La3Au2Sn4 in C2/m
functional: r2SCAN meta-GGA
bulk modulus: 66 GPa

ordered Zn0.5Hg0.5S0.25Se0.75 in P3m1, (0001) in-plane biaxial strain of +2.4%
functional: HSE06 hybrid DFT
strain normal to the (0001) plane: -1.604 %

CoNi3Cu4 in Cmm2
functional: BEEF-vdW
density of states within about 0.2 eV of the Fermi level: 1.174 states/eV per atom
spin polarisation near the Fermi level: -66.11 %
largest spin moment on one atom: 1.673 μB

CaCoPdGe2 in I-4m2
functional: HSE06 hybrid DFT
calculated band gap: 0.00 eV